When W5Mo3 (P4/mmm) is calculated with r²SCAN, the volume per atom is 16 A^3/atom. We ran r²SCAN on Cr2MnCo (F-43m) and found that its volume per atom is 12 A^3/atom. We ran r²SCAN on Ba2Sr6Ca3 (Immm) and found that its volume per atom is 57 A^3/atom. When Sc3Zr2Al (Cmmm) is calculated with r²SCAN, the volume per atom is 22 A^3/atom.